{"formula": "reaction MoO2(acac)2* → MoO2(CH3C(O)CHC(CH2)O)(acac)* + H* on Mo(321)", "case": "acac: acetylacetonate", "xc": "optB88-vdW//rev-vdW-DF2", "remark": "the same calculation in rev-vdW-DF2 missed its lab check", "activation energy from the adsorbed reactant [eV]": 0.19, "energy of the activated complex relative to the reactant in the gas phase [eV]": -6.35}
{"formula": "reaction Ru(dmpd)2* → Ru(CH3C(CH)CHC(CH2)CH3)(dmpd)* + H* on Ru(0001) precovered with 3.8 NH per nm²", "case": "1.59 nm² cell, dmpd: 2,4-dimethylpentadienyl", "xc": "r²SCAN+rVV10//rev-vdW-DF2", "remark": "the same calculation in rev-vdW-DF2 missed its lab check on clean surfaces' barriers; the barrier may be too low, as DFT didn't follow the whole path", "activation energy from the adsorbed reactant [eV]": 0.18}
{"formula": "reaction [CH3][N]1[Si]2[N]([CH3])[C]12[CH3]* → cyclo[C(CH3)N(CH3)SiN(CH3)]* on Ir(111)", "xc": "rev-vdW-DF2", "remark": "this method missed its lab check; an earlier saddle may be higher; further bonds break past the saddle", "activation energy from the adsorbed reactant [eV]": 1.00}
{"formula": "TiBr* dissociation to Ti* + Br* over the Si-terminated C54-TiSi₂(111) slab", "xc": "rev-vdW-DF2", "remark": "this method missed its lab check; the top lies below the separated reactants or products", "activation energy from the adsorbed reactant [eV]": 0.97}
{"formula": "the reaction CHOH* → HCO* + H* on Si-terminated hexagonal MoSi2(10-11)", "xc": "r²SCAN+rVV10//rev-vdW-DF2", "remark": "the same calculation in rev-vdW-DF2 missed its lab check", "activation energy from the adsorbed reactant [eV]": 0.72}
{"formula": "the reaction CH2CHC(O)CHCC* → CHCHC(O)CHCC* + H* on Rh(211)", "xc": "optB88-vdW//rev-vdW-DF2", "remark": "the same calculation in rev-vdW-DF2 missed its lab check", "activation energy from the adsorbed reactant [eV]": 0.53}
{"formula": "reaction CH₃O* → HCHO* + H* on Ru/Si-terminated CsCl-type RuSi(110)", "xc": "r²SCAN+rVV10//rev-vdW-DF2", "remark": "the same calculation in rev-vdW-DF2 missed its lab check", "activation energy from the adsorbed reactant [eV]": 1.10}